HISS gives beta2-ThNa2F6(10-10) (20.7 Å slab) a VBM depth below vacuum of 10.29 eV.

HSE12 gives a sheet of CuB2C8N8 a VBM depth below vacuum of 11.09 eV.